DFT results

formula & case & method & remark & result \\
\hline
Ir(111), with a quarter layer of O in fcc hollows (2×2) & I atom (in HISi; bonded to Si, and to Ir of the surface) of reacted SiH2I2 (split into HISi (on Ir and O), OH (with O from the slab, with no bond to the surface) and I (on Ir)), coverage 0.98 per nm² & r2SCAN+rVV10 & other products may be lower & I–Si bond length 2.65 Å; d(I–Ir_surf) 2.70 Å; height relative to the topmost heavy atom of the surface before adsorption 1.5 Å \\
tetragonal (P42/nmc) ZrO2 with Si on 12.5% of the cation sites, with the dopants filling adjacent cation planes in turn, normal to the polar phase's b axis & stress-free, Zr28Si4O64 cell & r2SCAN & not checked against measurements & pseudocubic lattice parameter, shortest axis 5.004 Å; intermediate pseudocubic lattice parameter 5.082 Å; longest pseudocubic axis 5.168 Å \\
amorphous In-Zn oxide (In:Zn = 1:2) & O atom (bonded to 1 In and 3 Zn at 1.94 to 2.32 Å), defect-free, quenched sample 2 & HSE06 on r2SCAN geometries & such values missed their lab check; a learned potential made the glass & electric quadrupole coupling constant C_Q of the O-17 nucleus -1.17 MHz \\
gas-phase dissociation Hf(OMe)3(SMe)⁺ → Hf(OMe)2(SMe)⁺ + OCH3 & - & ωB97M-V//ωB97X-D3(BJ) & not checked against measurements & E_diss at 0 K 3.22 eV \\